polar o-HfO2 (110) (bulk Pmn2_1, free-standing slab, 5 cation layers), indices based on a 3.4 × 5.1 × 3.8 Å unit cell, -3% in-plane biaxial strain, no adsorbates | LDA on r2SCAN+rVV10 geometries (remark: not checked against measurements) | surface energy γ (mean of both faces, relative to the equally strained crystal): 1.4 J m⁻² | E_rel (ref. bulk m-phase, P21/c, at zero strain): 517.3 meV per cation | energy of the equally strained parent crystal relative to the unstrained bulk monoclinic (P21/c) phase: 141.3 meV per cation | unsigned vacuum potential jump ΔV_vac between opposite faces: 0.00 eV
isolated slab with 8 metal-atom layers built from bulk ferroelectric Pca21 Hf0.5Zr0.5O2 in the (110) orientation, [001] polar axis, Hf and Zr on alternating atomic planes, H2O adsorbed on both surfaces at 1 per 37 Å² each | r2SCAN+rVV10 (remark: this method missed its lab check) | surface energy γ (mean of both faces, relative to the crystal and free H2O at 0 K): 1.0 J m⁻² | binding energy per adsorbed H2O relative to the pristine film (negative for favorable binding): -2.250 eV
free-standing (110) slab of monoclinic (P21/c) ZrO2 with 8 cation layers, 2 N substituted for 3 O, 1× per 39 Å² surface cell on each side | LDA on r2SCAN+rVV10 geometries (remark: not checked against measurements) | surface energy γ (mean of both faces, relative to the crystal and free NH3 and H2O at 0 K): 3.6 J m⁻² | E − E_ref (ref.: bulk monoclinic P21/c with isolated NH3 and H2O at 0 K): 1090.5 meV per cation | ΔE_rxn for the bare film reacting with NH3 to release H2O, per 3 O exchanged for 2 N (negative = exothermic): 4.964 eV | unsigned vacuum potential jump ΔV_vac between opposite faces: 0.01 eV
Al3 Ni2 (space group P-3m1, no. 164), (10-11) slab, outer planes as cut: Al/Al2/Ni/Ni at depths of 0.0/0.1/1.4/1.5 Å, axes: 4.0 × 4.0 × 4.9 Å | optB88-vdW//rev-vdW-DF2 (remark: not checked against measurements) | surface energy γ (at mid-range chemical potentials): 1.6 J m⁻²